Calculated properties

## Ba4PdTaO8 [Cmmm]
r²SCAN results
remark: elastically unstable
elastic constant (C44): 41.7 GPa
elastic constant (C55): -4.3 GPa
elastic constant (C66): 41.4 GPa